We ran r²SCAN on a single phosphorus impurity atom in ZrTi7N8 (Fm-3m) and found that its ΔH_sol(P on N site) is 0.70 eV, its enthalpy of solution of P substituting for N at the solubility limit is 2.83 eV and its volume change per P atom substituting for N is 11.3 Å^3.